Calculated properties

Task: estimate the DFT-LDA result for Ge-substituted Pca2₁ Hf<sub>0.5</sub>Zr<sub>0.5</sub>O<sub>2</sub>, 6.25% of cation sites (ε<sub>biax</sub> = 0%, (111) film, one Hf<sub>15</sub>Zr<sub>15</sub>Ge<sub>2</sub>O<sub>64</sub> SQS, monodomain, axes: 1 long, 3 along P (P = 0 in fluorite)) (remark: not checked against measurements).
Answer: piezoelectric constant e33 -1.84 C/m², piezoelectric constant e31 -1.86 C/m², piezoelectric constant e32 -1.76 C/m², piezoelectric constant e15 -0.31 C/m² and piezoelectric constant e24 0.85 C/m²

Q: What does r²SCAN give for Y-substituted m-phase Hf<sub>0.5</sub>Zr<sub>0.5</sub>O<sub>2</sub> (P21/c) with an Y cation fraction of 6.25% and a compensating O-vacancy fraction of 1.56% (coherent with the (001) plane of the polar phase at +3% biaxial strain, in its own most stable orientation, one SQS supercell (Hf<sub>15</sub>Zr<sub>15</sub>Y<sub>2</sub>O<sub>63</sub>)) (remark: not checked against measurements)?
A: The theoretical band gap (counting any defect levels) is 4.24 eV.

Q: What does r2SCAN on HSE06 geometries give for Hf substituting for In next to an O interstitial in ZnGaInO<sub>4</sub> in P2/m (Ga and Zn ordered in rows, charge +2, spin 1/2, on the In site with 6 O at a mean 2.19 Å, about Cs symmetry, nucleus: O with 1 Zn at 2.00 Å and 3 In at 2.14 to 2.18 Å, 3.95 Å from the atom with the most spin, mean of 2 alike)?
A: The quadrupole coupling eQVzz/h of ¹⁷O is 0.94 MHz and the net spin on the atom (in its Voronoi cell) is 0.026 electrons.

Task: estimate the r²SCAN result for B substituting for C next to a vacant C site in 4H-SiC (most stable configuration on the diffusion path) (remark: a rival form or path lies close; not checked against measurements).
Answer: relaxation volume (charge +1, Fermi level at the valence band top) 4.4 Å³ and relaxation volume (charge +1, Fermi level at the conduction band bottom) 4.8 Å³

Task: estimate the r²SCAN result for Al<sub>2</sub>O<sub>3</sub> in R-3c (corundum prototype, shear system (0001)[1-100], all other strains free to relax).
Answer: volume change (at 1.4% shear strain) 0.0 %, volume change (at 3.5% shear strain) 0.1 %, volume change (at 7% shear strain) 0.4 %, volume change (at 10.5% shear strain) 1.0 %, volume change (at 14% shear strain) 1.8 % and volume change (at 17.5% shear strain) 3.1 %

Task: estimate the GGA-PBEsol result for vacancy-compensated Y-doped Pca2₁ HfO<sub>2</sub>, Y on 6.25% of cation sites and vacancies on 1.56% of O sites (ε<sub>biax</sub> = +3%, (001) film, one Hf<sub>30</sub>Y<sub>2</sub>O<sub>63</sub> SQS, monodomain, axes: 1 long, 3 along P (P = 0 in fluorite)) (remark: not checked against measurements).
Answer: piezoelectric constant d33,f of a clamped film (along its normal) -8.61 pm/V

Q: What does r2SCAN + spin-orbit coupling give for YCuSb2 in P4/nmm (r2SCAN structure)?
A: The mean Fermi velocity is 9.33 ×10⁵ m/s.

Task: estimate the r2SCAN+rVV10 result for a parallel bilayer of SnS2 on GaSe with its upper layer shifted 5/12 of the cell's long diagonal from AbbA AbC stacking (sites lettered from the bottom, anions in capitals, strained to a common lattice, AbbA BcA is at 1/3) (remark: not checked against measurements).
Answer: energy relative to AbbA BcA stacking 9.15 meV per unit cell, interlayer spacing between the facing atomic planes 3.239 Å and electrostatic potential step (vacuum above minus below) -72.4 mV

Task: estimate the HISS result for a V_O + NH complex near the a-HfO<sub>2</sub>/a-InGaZn<sub>4</sub>O<sub>7</sub> interface (0.6 angstroms inside the InGaZn<sub>4</sub>O<sub>7</sub> (amorphous) from interface 1) (remark: one site in one model; a nearby site is lower; a lower state of another sort isn't counted; includes a wider rearrangement of the stack; a lower structure may be missing; the passivant doesn't stay bonded at the defect; not checked against measurements).
Answer: binding energy (positive if bound) relative to a free NH radical (charge +2 before and after) 1.42 eV, binding energy (positive if bound) relative to a free NH radical (Fermi level at the VBM of amorphous InGaZn4O7) 6.09 eV and binding energy (positive if bound) relative to a free NH radical (Fermi level at mid-gap of amorphous InGaZn4O7) 2.69 eV

Task: estimate the harmonic transition-state theory on r2SCAN+rVV10//rev-vdW-DF2 result for CH<sub>2</sub>NH* dissociation into CH<sub>2</sub>* and NH* on Mo(111) (remark: the same calculation in rev-vdW-DF2 missed its lab check on barriers).
Answer: log10 of the forward rate constant in s⁻¹ (200 °C) 4.2, log10 of the forward rate constant in s⁻¹ (300 °C) 5.8, log10 of the forward rate constant in s⁻¹ (400 °C) 6.9, log10 of the backward rate constant in s⁻¹ (300 °C, per site at unit coverages) 0.2 and log10 of the reaction probability per collision from the gas (300 °C) 0.0

Q: What does HSE06-D3(BJ)//r2SCAN+rVV10 give for the reaction Cl* + H* → HCl(g) (recombinative desorption) at neighbouring atoms of two dimers in one row (Si-Cl and Si-H) on hydrogen-covered Si(001)-(2×1) surface, apart from the reaction site, with one phosphorus atom in the nearest equivalent top-layer site that has no bond to the reaction site (hydrogen-free phosphorus atom, 2.36 nm² lateral cell) (remark: not checked against measurements)?
A: The reaction energy (to the separated products) is 3.13 eV, the reaction energy (to the adsorbed products, before desorption) is 2.88 eV and the desorption energy of the gaseous product is 0.25 eV.

Task: estimate the RPBE//rev-vdW-DF2 result for the reaction CCHCHC* → 2 CHC* on Si-terminated NbSi2(10-12) (remark: not checked against measurements).
Answer: reaction energy (each species adsorbed separately) -0.07 eV

Q: What does r2SCAN+rVV10 give for adsorbed N<sub>2</sub>O on CH<sub>3</sub>-terminated amorphous SiO<sub>2</sub>, with 4.1 CH<sub>3</sub> per nm² bonded to surface Si (molecularly adsorbed at 0.69 per nm²) (remark: one small patch, and a learned potential made the glass)?
A: The shortest nonbonded distance from adsorbate N to surface O is 3.00 Å, the largest change in N-O bond length on adsorption is -0.001 Å and the largest change in N-N bond length on adsorption is 0.000 Å.

Task: estimate the r2SCAN+rVV10 result for one Ne atom in amorphous phase of TiO<sub>2</sub> (solute at rest in its lowest-energy site in one amorphous cell, centred 2.27 Å from the nearest atom of the solute-free host, minimum solute–host separation r(Ne–O) = 2.43 Å) (remark: a learned potential made the glass).
Answer: harmonic wavenumber of the guest with the glass held still (highest mode) 220 cm-1, harmonic wavenumber of the guest with the glass held still (2nd highest mode) 170 cm-1 and harmonic wavenumber of the guest with the glass held still (3rd highest mode) 120 cm-1

Task: estimate the DFT-LDA result for the NbOI<sub>2</sub>-type NbOCl<sub>2</sub> monolayer (ε<sub>biaxial</sub> = +2%, optimised from a polar initial guess) (remark: not checked against measurements).
Answer: valence band maximum relative to the vacuum above -6.086 eV and conduction band minimum relative to the vacuum above -5.293 eV

Task: estimate the ωB97M-V/SMD//B3LYP-D4 result for the conversion of Si(CH<sub>3</sub>)(OSiH<sub>3</sub>)<sub>3</sub> and S(O)<sub>2</sub>(OH)(OOH) to Si(OCH<sub>3</sub>)(OSiH<sub>3</sub>)<sub>3</sub> and H<sub>2</sub>SO<sub>4</sub> in an aqueous medium (pure water as a continuum only, non-dissociated solutes at 1 mol/L) (remark: checked against only a few measurements).
Answer: Gibbs energy of reaction at 25 °C -344.8 kJ/mol and electronic energy of reaction -353.2 kJ/mol

Task: estimate the harmonic transition-state theory on rev-vdW-DF2 result for the reaction HI* + O* → OH* + I* on Si-terminated Mo3Si(110) (remark: this method missed its lab check on barriers).
Answer: log10 of the forward rate constant in s⁻¹ (200 °C, per site at unit coverages) 12.9, log10 of the forward rate constant in s⁻¹ (300 °C, per site at unit coverages) 12.8, log10 of the forward rate constant in s⁻¹ (400 °C, per site at unit coverages) 12.8 and log10 of the backward rate constant in s⁻¹ (300 °C, per site at unit coverages) 4.3

Q: What does r2SCAN + a Boltzmann size-effect model give for PbPt in P6<sub>3</sub>/mmc ((10-10) single crystal, transport along [-12-10], fully diffuse surface scattering (p = 0)) (remark: not checked against measurements; its bulk resistivity comes from a calculation that missed its lab check)?
A: The thin-film resistivity at 295 K (5 nm thick) is 22.8 μΩ cm, the thin-film resistivity at 295 K (10 nm thick) is 18.3 μΩ cm and the thin-film resistivity at 295 K (20 nm thick) is 15.9 μΩ cm.

Task: estimate the r2SCAN + T-matrix and Boltzmann transport result for B substituting for Be in bromellite (BeO) (charge state -1, off-center B, free-carrier scattering neglected, defect concentration 1×10²⁰ cm⁻³) (remark: this method missed its lab check on dopants that give free carriers).
Answer: mean phonon-defect scattering rate from the mass change alone (3 THz) 0.0019 ns⁻¹, mean phonon-defect scattering rate from the mass change alone (4 THz) 0.0062 ns⁻¹, mean phonon-defect scattering rate from the mass change alone (6 THz) 0.035 ns⁻¹, mean phonon-defect scattering rate from the mass change alone (8 THz) 0.13 ns⁻¹, mean phonon-defect scattering rate from the mass change alone (12 THz) 1.1 ns⁻¹ and mean phonon-defect scattering rate from the mass change alone (16 THz) 1.2 ns⁻¹

Task: estimate the HSE06 on r2SCAN geometries result for an In atom (bonded to 6 O at 2.14 to 2.62 Å) in In-Zn-O in the amorphous phase (In:Zn at. ratio 1:3) (melt-quench model no. 2, without defects) (remark: such values missed their lab check, which had only other elements; a learned potential made the glass).
Answer: quadrupole coupling C_Q of ¹¹⁵In 235 MHz

Q: What does r²SCAN give for an O atom (bonded to 2 In and 1 Ga; 2.78 Å from the defect) at interstitial H (charge +1; as a hydroxyl; nearest metals In at 2.7 Å, In at 2.8 Å, In at 2.8 Å, Ga at 3.0 Å and In at 3.2 Å) in In-Ga-O in the amorphous phase (In:Ga at. ratio 3:1) (remark: such values missed their lab check; a learned potential made the glass; includes a lasting rearrangement of the glass)?
A: The quadrupole coupling C_Q of ¹⁷O is 4.64 MHz and the field-gradient asymmetry η is 0.57.

Q: What does ωB97M-V/C-PCM//B3LYP-D4 give for the aqueous reaction H10N6Si4 (SMILES N1[SiH]2N[SiH]3N[SiH]1N[SiH](N2)N3) + H2O → H12N6OSi4 (SMILES N[SiH]1N[SiH]2N[SiH](O)N[SiH](N1)N2) (pure water as a continuum only, non-dissociated solutes at 1 mol/L) (remark: checked against only a few measurements)?
A: The Gibbs energy of reaction at 25 °C is -88.5 kJ/mol.

Task: estimate the a collision-limit estimate on CCSD(T)//PBE0-D3(BJ) result for the gas-phase reaction BMe2(nBu) → BMe2 + nBu (remark: not checked against measurements).
Answer: log10 of an upper bound on the high-pressure rate constant in s⁻¹ (200 °C) -26.2, log10 of an upper bound on the high-pressure rate constant in s⁻¹ (300 °C) -18.1 and log10 of an upper bound on the high-pressure rate constant in s⁻¹ (400 °C) -12.4

Q: What does r2SCAN+rVV10 give for an F atom (bonded to 3 W of the surface; one of 2 alike) of reacted ClF3 (split into Cl (on W) and 3 × F (on W)) on clean W(110) surface (adsorption density 0.88 nm⁻²) (remark: other products may be lower)?
A: The shortest bond length F-W (to the surface) is 2.10 Å, the longest bond length F-W (to the surface) is 2.56 Å and the height above the adsorbate-free surface's top heavy atom is 1.5 Å.